methylated amorphous SiO2 (a model of SiOCH), with 2.8 Si-CH3 and 1.4 OH per nm², carrying the product of C-H* + RuO4 → C-(RuO4·H)*, reaction RuO2(OH)(μ-O)* + H2 → (RuO2(OH)(μ-O)·H2)* (with its H-H bond parted), 1.45 nm² cell by rev-vdW-DF2//r2SCAN+rVV10 (remark: not checked against measurements; a higher saddle may lie on the way; a spin crossing wasn't calculated; one patch of a glass that a learned potential made; the path was followed in a higher electronic state; the slab may have a lower form) → activation energy from the adsorbed state 1.31 eV, TS energy relative to separated reactants 1.25 eV
β-Si3N4 in P63/m, Ti on Si's site, charge -1, spin 1/2, about Cs symmetry, nucleus: Si with 4 N at 1.67 to 1.74 Å, 2.99 Å from the atom with the most spin, mean of 2 alike by PBEsol on HSE06 geometries (remark: the isotropic part lacks core polarization) → isotropic ²⁹Si hyperfine parameter A_iso -50.2 MHz, anisotropic ²⁹Si hyperfine constant b (A∥ = a + 2b) -2.12 MHz